Calculated properties

When an interstitial H atom next to Sn substituting for Hf in monoclinic HfO2 (P21/c, no. 14) (charge 0, spin 1/2, about C1 symmetry, nucleus: H with 1 O at 0.97 Å and 1 Hf at 2.38 Å, part of the defect, 2.67 Å from the atom with the most spin) is calculated with HSE (remark: this charge is never the stable one), the ¹H HFC Axx (principal value of smallest magnitude) is 3.92 MHz, the middle principal ¹H HFC value by magnitude is -4.34 MHz and the largest-magnitude principal value of the ¹H hyperfine tensor is -9.81 MHz.

When an interstitial H atom next to the C vacancy in 3C-SiC (3C polytype, charge 0, spin 1/2, about C2v symmetry, nucleus: H with 2 Si at 1.63 to 1.66 Å, part of the defect, 1.63 Å from the atom with the most spin) is calculated with HSE, the ¹H HFC Axx (principal value of smallest magnitude) is -25.3 MHz, the middle principal ¹H HFC value by magnitude is -95.0 MHz and the largest-magnitude principal value of the ¹H hyperfine tensor is -95.6 MHz.

We ran HSE on an interstitial H atom next to F substituting for O in corundum (Al2O3) (charge +1, spin 1/2, about C1 symmetry, nucleus: H with 2 Al at 1.93 to 2.02 Å, 5 O at 1.99 to 2.06 Å and 1 F at 2.01 Å, part of the defect and with the most spin) (remark: this charge is never the stable one) and found that its ¹H HFC Axx (principal value of smallest magnitude) is 1391 MHz, its middle principal ¹H HFC value by magnitude is 1394 MHz and its largest-magnitude principal value of the ¹H hyperfine tensor is 1417 MHz.

When B on Ge's site next to interstitial H in zinc-blende SiGe (F-43m) (an ordered alloy, charge -1, spin 1/2, about C3v symmetry, nucleus: H with 1 B at 1.32 Å and 1 Si at 1.75 Å, part of the defect, 1.75 Å from the atom with the most spin) is calculated with HSE (remark: this charge is never the stable one; probably depends on the cell's size), the ¹H HFC Axx (principal value of smallest magnitude) is -1.63 MHz, the middle principal ¹H HFC value by magnitude is -43.2 MHz and the largest-magnitude principal value of the ¹H hyperfine tensor is -43.2 MHz.

When an interstitial H atom next to C substituting for N in sinoite (Si2N2O) (charge -1, spin 1/2, about C1 symmetry, nucleus: H with 1 C at 1.76 Å and 1 Si at 1.80 Å, part of the defect and with the most spin) is calculated with HSE (remark: this charge is never the stable one), the ¹H HFC Axx (principal value of smallest magnitude) is 549 MHz, the middle principal ¹H HFC value by magnitude is 553 MHz and the largest-magnitude principal value of the ¹H hyperfine tensor is 589 MHz.

When interstitial H in beta-Si3N4 (P63/m) (charge 0, spin 1/2, about C3h symmetry, nucleus: H with 3 N at 2.43 to 2.44 Å and 3 Si at 2.68 to 2.69 Å, part of the defect and with the most spin) is calculated with HSE (remark: this charge is never the stable one), the ¹H HFC Axx (principal value of smallest magnitude) is 1374 MHz, the middle principal ¹H HFC value by magnitude is 1374 MHz and the largest-magnitude principal value of the ¹H hyperfine tensor is 1378 MHz.